DFT results

| crystal | symmetry | case | functional | remark | result | measured |
|---|---|---|---|---|---|---|
| hexagonal niobium iron antimonide (NbFeSb) | No. 186 | - | DFT (PBEsol) | - | density 9.029 g/cc; mean nearest-neighbour (NN) spacing 2.510 Å; lattice parameter along the a axis 4.186 Å; unit-cell edge length c 6.556 Å; average distance from the Nb site to its 14 nearest neighbors 3.007 Å | - |
| cubic NiLu2S4 | No. 227 | - | DFT (PBEsol) | not the ground state | density 6.121 g/cc; mean nearest-neighbour (NN) spacing 2.366 Å; lattice parameter along the a axis 10.52 Å; average distance from the Lu site to its 6 nearest neighbors 2.644 Å | - |
| cubic HfFeIr6 | No. 225 | - | r2SCAN meta-GGA | not the ground state | density 19.61 g/cc; mean nearest-neighbour (NN) spacing 2.749 Å; lattice parameter along the a axis 7.775 Å; average distance from the Fe site to its 12 nearest neighbors 2.749 Å | - |
| tetragonal EuIr2Sb2 | No. 139 | - | DFT (PBEsol) | - | density 11.85 g/cc; mean nearest-neighbour (NN) spacing 2.749 Å; lattice parameter along the a axis 4.172 Å; unit-cell edge length c 12.55 Å; average distance from the Ir site to its 4 nearest neighbors 2.599 Å | - |
| hexagonal La6FeBi2 | No. 189 | - | DFT (PBEsol) | - | density 8.068 g/cc; mean nearest-neighbour (NN) spacing 3.134 Å; lattice parameter along the a axis 8.634 Å; unit-cell edge length c 4.168 Å; La-site bond distance averaged over the first neighbor shell 3.458 Å | - |
| HF3 | P21/m | - | rev-vdW-DF2 | doubtful | density 2.014 g/cc; mean nearest-neighbour (NN) spacing 1.191 Å; lattice parameter along the a axis 3.481 Å; unit-cell parameter b 3.209 Å | - |
| rhombohedral CaSnCl6 | No. 148 | - | HSE06 hybrid DFT | - | density 2.829 g/cc; mean nearest-neighbour (NN) spacing 2.488 Å; lattice parameter along the a axis 6.503 Å; unit-cell edge length c 17.86 Å; average distance from the Sn site to its 6 nearest neighbors 2.445 Å | - |
| hexagonal Zr6RuCd2 | No. 189 | - | r2SCAN meta-GGA | - | density 7.434 g/cc; mean nearest-neighbour (NN) spacing 2.873 Å; lattice parameter along the a axis 8.243 Å; unit-cell edge length c 3.315 Å; average distance from the Cd site to its 9 nearest neighbors 3.078 Å | - |
| Co13Sn3 | Pm-3m | - | DFT (PBEsol) | - | density 9.658 g/cc; mean nearest-neighbour (NN) spacing 2.440 Å; lattice parameter along the a axis 5.779 Å; Co-site bond distance averaged over the first neighbor shell 2.629 Å | - |
| tetragonal ordered Mg0.5Cd0.5Se | No. 122 | - | HSE06 hybrid DFT | - | density 4.428 g/cc; mean nearest-neighbour (NN) spacing 2.598 Å; lattice parameter along the a axis 6.041 Å; unit-cell edge length c 12.11 Å; average distance from the Cd site to its 4 nearest neighbors 2.660 Å | - |
| tetragonal Ti5W4Al | No. 123 | - | r2SCAN meta-GGA | - | density 10.42 g/cc; mean nearest-neighbour (NN) spacing 2.721 Å; lattice parameter along the a axis 3.202 Å; unit-cell edge length c 15.57 Å; Ti-site bond distance averaged over the first neighbor shell 2.907 Å | - |
| monoclinic Ti4GeSSe9 | No. 8 | - | r2SCAN+D3(BJ) | - | density 5.090 g/cc; mean nearest-neighbour (NN) spacing 2.509 Å; lattice parameter along the a axis 22.09 Å; unit-cell parameter b 3.515 Å; unit-cell edge length c 8.676 Å; β (conventional cell) 102.8 degrees | - |
| trigonal SnHg2STe2 | No. 164 | - | r2SCAN meta-GGA | - | density 8.349 g/cc; mean nearest-neighbour (NN) spacing 2.942 Å; lattice parameter along the a axis 4.239 Å; unit-cell edge length c 10.32 Å; average distance from the Hg site to its 6 nearest neighbors 2.969 Å | - |
| monoclinic HfPt2S2Se4 | No. 8 | - | HSE06+D3 | - | density 7.964 g/cc; mean nearest-neighbour (NN) spacing 2.467 Å; lattice parameter along the a axis 18.32 Å; unit-cell parameter b 3.655 Å; unit-cell edge length c 5.908 Å; β (conventional cell) 90.89 degrees | - |
| trigonal ordered CdPbSe1.5Te0.5 | No. 156 | - | r2SCAN meta-GGA | - | density 5.865 g/cc; mean nearest-neighbour (NN) spacing 2.793 Å; lattice parameter along the a axis 4.504 Å; unit-cell edge length c 16.18 Å; average distance from the Pb site to its 4 nearest neighbors 2.985 Å | - |
| W2GaC | R3m | - | r2SCAN meta-GGA | - | density 14.26 g/cc; mean nearest-neighbour (NN) spacing 2.279 Å; lattice parameter along the a axis 2.990 Å; average distance from the W site to its 3 nearest neighbors 2.129 Å | - |
| trigonal In4B2N5As | No. 156 | - | r2SCAN+rVV10 | - | density 6.280 g/cc; mean nearest-neighbour (NN) spacing 1.910 Å; lattice parameter along the a axis 3.131 Å; unit-cell edge length c 19.50 Å; average distance from the B site to its 4 nearest neighbors 1.786 Å | - |
| tetragonal CrPt6Cu | No. 123 | P4/mmm atomic arrangement with 67% mixed pairs | DFT (PBEsol) | - | density 18.76 g/cc; mean nearest-neighbour (NN) spacing 2.710 Å | - |
| monoclinic CsSiH | No. 11 | - | DFT (PBEsol) | - | density 3.511 g/cc; mean nearest-neighbour (NN) spacing 1.977 Å; lattice parameter along the a axis 5.340 Å; unit-cell parameter b 4.030 Å; unit-cell edge length c 7.523 Å; β (conventional cell) 108.8 degrees | - |
| trigonal LiCrS2 | No. 164 | - | DFT (PBEsol) | not the ground state | density 3.358 g/cc; mean nearest-neighbour (NN) spacing 2.434 Å; lattice parameter along the a axis 3.454 Å; unit-cell edge length c 5.889 Å; average distance from the S site to its 6 nearest neighbors 2.482 Å | density 3.26 g/cm³ (ordered NiAs type, X-ray density, X-ray diffraction), a = 3.464, c = 6.037 Å (filled CdI2 type, 293 K) |
| tetragonal Ir4Rh4Zn4Al3Ge | No. 111 | - | r2SCAN meta-GGA | - | density 12.38 g/cc; mean nearest-neighbour (NN) spacing 2.570 Å; lattice parameter along the a axis 5.982 Å; unit-cell edge length c 5.979 Å; average distance from the Ge site to its 14 nearest neighbors 2.750 Å | - |
| orthorhombic ordered CaZn3Si0.5Ge0.5 | No. 38 | - | r2SCAN meta-GGA | - | density 5.213 g/cc; lattice parameter along the a axis 5.768 Å; unit-cell parameter b 5.823 Å; unit-cell edge length c 10.87 Å; Zn-site bond distance averaged over the first neighbor shell 2.535 Å | - |
| Co3Si | Fm-3m | - | DFT (PBEsol) | - | density 8.072 g/cc; mean nearest-neighbour (NN) spacing 2.392 Å; lattice parameter along the a axis 5.524 Å; average distance from the Co site to its 8 nearest neighbors 2.392 Å | - |
| monoclinic Ag5Si | No. 12 | - | r2SCAN meta-GGA | - | density 9.286 g/cc; mean nearest-neighbour (NN) spacing 2.639 Å; lattice parameter along the a axis 9.351 Å; unit-cell parameter b 4.404 Å; unit-cell edge length c 5.637 Å; β (conventional cell) 119.0 degrees | - |